| formula | system | theory | remark | moment on the Ni solute atom [μB] |
|---|---|---|---|---|
| Ni solutes at the symmetric Σ11 (113)[1-10] tilt boundary in fcc Rh | substitutional (Rh replaced), solute loading 2.78 atoms per nm² | GGA-PBEsol | the functionals differ on the solute's moment | 0.00 |